First-principles data

| compound | space group | case | functional | remark | result |
|---|---|---|---|---|---|
| a free-standing (101) film of 2 cation layers cut from tetragonal (P42/nmc) HfO2 | - | indexed on a 3.6 × 3.6 × 5.2 Å cell, with 4 × (O replaced by 2 F) on each face per 45 Å² cell | r²SCAN+rVV10 | not checked against measurements; the film left that phase as it relaxed, and what it became depends on the search | mean bond length of F bound to 3 cations (at the surface) 2.26 Å; mean Bader charge of F bound to 3 cations (at the surface) -0.77 e |
| zinc-blende GaAs | F-43m | Si on Ga's site next to interstitial H, charge +1, spin 1/2, about C3v symmetry, nucleus: Si with 1 H at 1.54 Å and 3 As at 2.36 Å, part of the defect, 3.4 Å from the atom with the most spin | PBEsol on HSE06 geometries | this charge is never the stable one; the isotropic part lacks core polarization | isotropic ²⁹Si hyperfine coupling a -224 MHz; axial ²⁹Si hyperfine coupling b (A∥ = a + 2b) -23.9 MHz |
| amorphous Ga-Zn oxide (Ga:Zn = 1:2) | - | Zn atom (neighbours O at 1.87, 1.98, 1.99 and 2.22 Å; nearest metal Zn at 2.72 Å; 3.55 Å from the defect) at interstitial H (charge +1; as a hydroxyl; nearest metals Zn at 2.4 Å, Zn at 2.5 Å, Zn at 2.6 Å, Zn at 3.2 Å and Zn at 3.2 Å) | LAK on r²SCAN geometries | such values missed their lab check; a learned potential made the glass | quadrupole coupling C_Q of ⁶⁷Zn 28.5 MHz; field-gradient asymmetry η 0.67 |
| Ge(110) surface with H termination | - | neutral Te atom on Ge's site, 1.36 nm² surface cell | RPBE//r²SCAN+rVV10 | r2SCAN+rVV10 missed its lab check; includes a rearrangement of the surface | segregation energy from the sixth atomic layer to the second atomic layer (negative if favourable) -1.05 eV |